Computed values

Task: estimate the r2SCAN with HSE06 band edges result for La replacing In in tetragonal ordered In0.5Al0.5P [P-4m2] (chemical potentials referenced to the elemental phases) (remark: not checked against measurements).
Answer: formation energy with the Fermi level at midgap -0.59 eV and equilibrium charge state for a mid-gap Fermi level 0.00 e

Task: estimate the r2SCAN-D4//rev-vdW-DF2 result for solid Lu(C8H17N2)3 (C8H17N2 has SMILES CC[N-]C(C)=NC(C)(C)C) (molecular crystal, space group P21/c, 4 formula units per primitive cell, hypothetical packing copied from the Gd analogue) (remark: the same calculation in rev-vdW-DF2 missed its lab check on differences between like compounds).
Answer: static sublimation energy without vibrational contributions 131.6 kJ/mol, heat of sublimation at 298 K (approximated as static energy − 2RT) 126.6 kJ/mol and D4 contribution to ΔE_sub (static) 96.7 kJ/mol

Task: estimate the PBEsol result for cubic cobalt [Fm-3m] ((111)[-1-12] shear loading, all other σ_ij = 0) (remark: not checked against measurements; approximate; only a few wavevectors were tested).
Answer: true stress at the onset of the first instability (soft phonon mode) 15.1 GPa and engineering shear strain γ at first instability 15.1 %

Task: estimate the r2SCAN result for S replacing C complexed with Ti replacing Si in 4H-silicon carbide [P6_3mc] (lowest-energy configuration for each charge state) (remark: not checked against measurements).
Answer: trace of the relaxation volume tensor for q = +2, E_F at the VBM 13.7 Å^3, defect relaxation volume in charge state +2 at E_F = E_CBM 14.4 Å^3, rate of change of the formation energy with equibiaxial tensile strain in (001), charge +2, Fermi level at the top of the valence band -564 meV/% and dE^f/dε under [100] uniaxial tension, charge state +2, E_F = E_V -226 meV/%